First-principles data

crystal & space group & case & functional & remark & substitution energy [eV] \\
\hline
ordered AlP0.25As0.75 & Pmm2, No. 25 & Ge(As) center (site 2 of 2), 1/12 substitution & LAK & doubtful: it includes the strain energy of another functional's geometry & 2.35 \\
Hf5Zr & P-6m2 & Sc substituting for Hf (site 2 of 3), 1 in 20 & PBE & doubtful: it includes the strain energy of another functional's geometry & -0.23 \\